{"compound": "Nb2TiVS6O2", "space_group": "C2/m", "method": "HSE06", "remark": "doubtful: it includes the strain energy of another functional's geometry", "formation energy per atom [eV/atom]": -1.44}
{"compound": "La3P2S", "space_group": "P-3m1", "method": "HSE06", "remark": "doubtful: it includes the strain energy of another functional's geometry", "formation energy per atom [eV/atom]": -2.04}
{"compound": "Pd4Se", "space_group": "P-421c", "method": "r2SCAN", "formation energy per atom [eV/atom]": -0.17}
{"compound": "Ca3Hg2P4", "space_group": "C2/m", "method": "PET-OMAD-S (machine-learned potential)", "formation energy per atom [eV/atom]": -0.74}
{"compound": "fluorite-type AuGa2", "method": "LDA", "remark": "doubtful: it includes the strain energy of another functional's geometry", "formation energy per atom [eV/atom]": -0.25}
{"compound": "TiV6Mo5", "space_group": "Cmmm", "method": "PBEsol", "formation energy per atom [eV/atom]": -0.10}
{"compound": "K5RbAu2Br4", "space_group": "C2", "method": "PBEsol", "formation energy per atom [eV/atom]": -1.24}
{"compound": "ThCu2P2", "space_group": "P-3m1", "method": "r2SCAN", "formation energy per atom [eV/atom]": -0.88}
{"compound": "In8Sn3", "space_group": "C2/m", "method": "vdW-DF", "remark": "doubtful: it includes the strain energy of another functional's geometry", "formation energy per atom [eV/atom]": 0.10}
{"compound": "Ti6PtGe2", "space_group": "P-62m", "method": "HSE06", "remark": "doubtful: it includes the strain energy of another functional's geometry", "formation energy per atom [eV/atom]": -0.67}
{"compound": "MgYPt2", "space_group": "P4/mmm", "method": "PBEsol", "formation energy per atom [eV/atom]": -0.97}
{"compound": "MgHfPt2Sb2", "space_group": "I-42d", "method": "LAK", "remark": "doubtful: it includes the strain energy of another functional's geometry", "formation energy per atom [eV/atom]": -0.94}
{"compound": "Mn2Bi3", "space_group": "R-3c", "method": "HSE06", "remark": "doubtful: it includes the strain energy of another functional's geometry", "formation energy per atom [eV/atom]": 0.09}
{"compound": "ScTiPt", "space_group": "P-62m", "method": "SevenNet-l3i5 (machine-learned potential)", "formation energy per atom [eV/atom]": -0.88}
{"compound": "Ba2CuAgF12", "space_group": "C2/m", "method": "SG4", "formation energy per atom [eV/atom]": -2.04}
{"compound": "FeRuZn6", "space_group": "Cmcm", "method": "HSE06", "remark": "not the ground state; doubtful: it includes the strain energy of another functional's geometry", "formation energy per atom [eV/atom]": -0.08}